{"formula": "gallium-doped Hf0.5Zr0.5O2 in the polar Pca2_1 phase, Ga on 6.25% of cation sites with compensating V_O on 1.56% of O sites", "case": "(001) thin film under -1% biaxial strain, one quasirandom Hf15Zr15Ga2O63 supercell", "xc": "r2SCAN+rVV10", "remark": "not checked against measurements", "mean static permittivity (at fixed strain)": 23.7, "static permittivity normal to the film (at fixed strain)": 27.5, "mean optical permittivity": 4.84, "static permittivity along the long axis a (at fixed strain)": 19.7, "static permittivity along b (at fixed strain)": 23.7, "static permittivity along the polar axis c (at fixed strain)": 27.5}
{"formula": "layer of atomic F on the Al/Sc-terminated Al3Sc(111) surface", "case": "10.3 × 10¹⁴ F atoms/cm²", "xc": "BEEF-vdW on rescaled rev-vdW-DF2 geometries", "remark": "the same calculation in rev-vdW-DF2 missed its lab check on pure metals; metastable, as a structure with a displaced host atom lies lower", "mean adsorption energy per F atom (F taken from gaseous HF minus ½ H2, negative if exothermic) [eV]": -1.74}
{"formula": "SiC", "sg": "P63mc", "case": "Te on Si's site at the quadruple Shockley stacking fault (4,4) on (0001), 4H polytype, Zhdanov numbers counted towards the Si face, charge 0", "xc": "HSE06 on r2SCAN geometries (VASP)", "remark": "not checked against measurements", "segregation energy (on the site nearest the fault plane, negative if bound, from the bulk's hexagonal site) [eV]": -0.133, "segregation energy (on the lowest site near the fault, negative if bound, from the bulk's hexagonal site) [eV]": -0.294}
{"formula": "Rh(acac)(CO)* → Rh(CO)* + acac* on Rh(211)", "case": "acac: acetylacetonate", "xc": "optB88-vdW//rev-vdW-DF2", "remark": "this method puts whole depositions too far uphill", "reaction energy (each species adsorbed separately) [eV]": -0.09}
{"formula": "TaCl4⁺ + NH2 dissociation channel of isolated TaCl4(NH2)⁺", "xc": "ωB97M-V//ωB97X-D3(BJ)", "remark": "not checked against measurements", "dissociation energy at 0 K [eV]": 1.31}
{"formula": "hydrolysis of the Ge–H bond of Ge(OH)3-H in water", "case": "associative mechanism, in pure water, 3 extra water molecules treated explicitly", "xc": "ωB97M-V/SMD//B3LYP-D4", "remark": "this method missed its lab check", "electronic energy of the reactant complex relative to the separated reactants [kJ/mol]": -40.8, "electronic energy of the first transition state relative to the separated reactants (Ge-O forms and 2 H transfers) [kJ/mol]": 26.9, "electronic energy of the intermediate relative to the separated reactants (adduct) [kJ/mol]": 22.0, "electronic energy of the second transition state relative to the separated reactants (Ge-H breaks and H transfer) [kJ/mol]": 98.7, "electronic energy of the product complex relative to the separated reactants [kJ/mol]": -23.5}
{"formula": "amorphous In-Zn oxide (In:Zn = 1:1)", "case": "O atom (neighbours Zn at 1.92 Å (which has 4 O), In at 2.18 Å (6 O), In at 2.23 Å (5 O), In at 2.38 Å (3 O); 3.76 Å from the defect) at an O vacancy (charge 0; the missing O was bonded to 2 In and 1 Zn; nearest metals In at 1.7 Å, Zn at 2.0 Å, In at 2.2 Å, In at 3.1 Å and Zn at 3.8 Å), 1 eV broadening, energy scale calibrated to ZnO's measured peak", "xc": "r2SCAN with half a core hole", "remark": "not checked against measurements; a learned potential made the glass", "peak cross-section of the O K-edge absorption (1st of 4 peaks) [Mb]": 1.14, "peak cross-section of the O K-edge absorption (2nd of 4 peaks) [Mb]": 0.98, "peak cross-section of the O K-edge absorption (3rd of 4 peaks) [Mb]": 0.76, "peak cross-section of the O K-edge absorption (4th of 4 peaks) [Mb]": 0.66}
{"formula": "Si3N4", "sg": "P63/m", "case": "β-Si3N4-type structure, in compression along [2-1-10], other stresses relaxed", "xc": "r²SCAN", "remark": "the structure may change to another form before the highest stress", "true compressive stress (at 18.5% compressive strain) [GPa]": 44.9, "true compressive stress (at 19% compressive strain) [GPa]": 45.4, "true compressive stress (at 20% compressive strain) [GPa]": 47.1, "true compressive stress (at 22% compressive strain) [GPa]": 50.1, "true compressive stress (at 24% compressive strain) [GPa]": 52.8, "true compressive stress (at 25% compressive strain) [GPa]": 54.3}
{"formula": "SiH4 adsorbed on fluorinated MgO(111), with 13.1 bridging F per nm²", "case": "coverage 1.09 per nm², intact", "xc": "HSE06-D3//r2SCAN+rVV10", "remark": "not checked against measurements", "adsorption energy (negative if bound) [eV]": -0.27}
{"formula": "a-InGaZnO (In:Ga:Zn = 1:1:2)", "case": "Zn atom (bonded to 4 O at 1.91 to 1.99 Å), sample 1, generated by quenching, no defect introduced", "xc": "r2SCAN with semicore states", "remark": "such values missed their lab check; a learned potential made the glass", "quadrupole coupling C_Q of ⁶⁷Zn [MHz]": 24.1}
{"formula": "polar orthorhombic (space group No. 29, Pca2_1) ZrO2 containing Mo on 6.25% of cation sites and compensating cation-site vacancies on 3.12% of cation sites", "case": "stress-free, one SQS (Zr29Mo2O64), homogeneous switching, polar layers become spacers and spacers become polar", "xc": "r2SCAN+rVV10", "remark": "this method missed its lab check; the saddle didn't fully converge; another path to the same state is lower; real films switch at far lower fields", "intrinsic coercive field from the path's steepest slope (forward) [MV/cm]": 12.8, "intrinsic coercive field from the path's steepest slope (backward) [MV/cm]": 13.4}
{"formula": "gas-phase reaction SnMe3(OCH2CF3) → SnMe3 + OCH2CF3", "xc": "a collision-limit estimate on PBE0-D3(BJ)", "remark": "not checked against measurements", "log10 of an upper bound on the high-pressure rate constant in s⁻¹ (200 °C)": -18.6, "log10 of an upper bound on the high-pressure rate constant in s⁻¹ (300 °C)": -11.9, "log10 of an upper bound on the high-pressure rate constant in s⁻¹ (400 °C)": -7.2}
{"formula": "amorphous In-Ga oxide (In:Ga = 1:5)", "case": "O atom (neighbours Ga at 1.86 Å (which has 5 O), Ga at 1.87 Å (4 O), Ga at 1.90 Å (5 O); 3.82 Å from the defect) at an O vacancy (charge 0; the missing O was bonded to 3 Ga; nearest metals Ga at 1.5 Å, Ga at 1.8 Å, Ga at 2.1 Å, Ga at 3.2 Å and Ga at 3.5 Å)", "xc": "HSE06 on r2SCAN geometries", "remark": "such values missed their lab check; a learned potential made the glass", "quadrupole coupling C_Q of ¹⁷O [MHz]": 5.28, "field-gradient asymmetry η": 0.52}
{"formula": "the gas-phase ion-pair formation e⁻ + As(CF3) → As⁺ + CF3⁻ + e⁻", "xc": "ωB97M-V//ωB97X-D3(BJ)", "remark": "not checked against measurements; an atom's spin-orbit lowering may be too small", "thermochemical threshold energy at 0 K [eV]": 10.19}
{"formula": "the reaction Mo(N(CH3)2)4(g) + 2 N2H4(g) → Mo(s) + 8 HCN(g) + 12 H2(g)", "xc": "ωB97M-V with measured sublimation enthalpies", "remark": "this method missed its lab check", "reaction enthalpy at 298 K [eV]": 8.60}
{"formula": "the gas-phase ligand exchange Ru(Me-amd)2(CO)2 + SiH2Cl2 → Ru(Me-amd)Cl(CO)2 + SiH2ClN(C(CH3)(NCH3))(CH3)", "case": "Me-amd: N,N'-dimethylacetamidinate", "xc": "transition-state theory with Eckart tunneling on r2SCAN-D4//ωB97X-D3(BJ)", "remark": "not checked against measurements; overstated, as the saddle lies below the reactants", "log10 of the rate constant in cm³ molecule⁻¹ s⁻¹ (100 °C, high-pressure limit)": -19.6, "log10 of the rate constant in cm³ molecule⁻¹ s⁻¹ (200 °C, high-pressure limit)": -18.9, "log10 of the rate constant in cm³ molecule⁻¹ s⁻¹ (300 °C, high-pressure limit)": -18.5, "log10 of the rate constant in cm³ molecule⁻¹ s⁻¹ (400 °C, high-pressure limit)": -18.1}